Computed values

According to LAK + defect scattering theory, interstitial C in Ru2Si (Pnma) (remark: not checked against measurements) has a Tr(Δρ0)/(3c) (c → 0) of 24.4 μΩ cm per at.%. At the LAK + defect scattering theory level, Pt on Ru's site in RuAl (Pm-3m) (remark: not checked against measurements) shows a residual resistivity per atomic percent in the dilute limit of 1.37 μΩ cm per at.%.